With r2SCAN on HSE06 geometries, we obtain for a H–vacancy defect pair (H_{i}–V_{O}) in zircon-type hafnium silicate (-2 charge state, S = 1/2, symmetry close to C1) a N↑ − N↓ summed over all H atoms of 0.12 electrons, a N↑ − N↓ summed over all Hf atoms of 0.54 electrons, a N↑ − N↓ summed over all O atoms of 0.23 electrons and a N↑ − N↓ summed over all Si atoms of 0.10 electrons.
Calculations on a H–Hf defect pair (H_{i}–Hf_{Si}) in α-quartz silica [P3221] (0 charge state, S = 1/2, symmetry close to C1) with DFT-HSE06 (remark: this charge is never the stable one) yield a N↑ − N↓ summed over all H atoms of 0.81 electrons, a N↑ − N↓ summed over all Hf atoms of 0.01 electrons, a N↑ − N↓ summed over all O atoms of 0.18 electrons and a N↑ − N↓ summed over all Si atoms of 0.00 electrons.
Calculations on La on Hf's site next to interstitial H in monoclinic HfO2 [P21/c] (charge +1, spin 1/2, about C1 symmetry) with DD-PBE0 on HSE06 geometries yield a N↑ − N↓ summed over all H atoms of 0.00 electrons, a N↑ − N↓ summed over all Hf atoms of -0.03 electrons, a N↑ − N↓ summed over all La atoms of 0.03 electrons and a N↑ − N↓ summed over all O atoms of 1.00 electrons.